Calculated properties

With r²SCAN, we obtain for ZrCo$_4$Sn [F$\bar{4}$3m, no. 216] a volume of 13.9 Å³ per atom. With r²SCAN, we obtain for the 151Eu Mössbauer spectrum of EuRuB4 [Pbam] an isomer shift against EuF3 (Eu) of -3.2 mm/s. Calculations on Y2RhB6 [Pbam] with r²SCAN yield a resistivity times mean free path along worst axis of 28.8 ×10⁻¹⁶ Ω m². With r²SCAN, we obtain for Ca$_3$MgAl$_8$ [R3m, no. 160] a colour CIELAB (L*) of 82, a colour CIELAB (a*) of 1, a colour CIELAB (b*) of -3 and a colour CIELAB (C*) of 3.